DFT results

Compound, Case, Theory, Remark, ¹¹⁵In quadrupole coupling C_Q (eQV_zz/h) [MHz]
amorphous InGaZnO4, "In atom (bonded to 6 O; 3.28 Å from the defect) at interstitial H (charge -1; as a hydroxyl; nearest metals Ga at 2.5 Å, Ga at 2.5 Å, Zn at 2.6 Å, Zn at 3.0 Å and In at 3.3 Å)", HSE06 on r2SCAN geometries, "such values missed their lab check, which had only other elements; a learned potential made the glass; it may ionize in a larger cell; metals trap two of the electrons, and in HSE06 such forms are almost never as stable as charge +1; includes a lasting rearrangement of the glass", -219